First-principles data

With PET-OMAD-S (machine-learned potential), we obtain for Y2IrSi (Amm2) an isotropic shear modulus μ (Hill approximation) of 32.56 GPa, a Young's modulus (Voigt–Reuss–Hill average) of 87.66 GPa, a Poisson's ratio from the Hill-averaged bulk and shear moduli of 0.346, a vL (polycrystal) of 4.231 km/s, an aggregate shear-wave velocity VS of 2.053 km/s and a θD from the mean sound velocity of 247.4 K.

Calculations on AuCd5 (P-62m) with hybrid DFT (HSE06) yield a DOS near EF (about ±0.2 eV) of 0.190 states/eV per atom.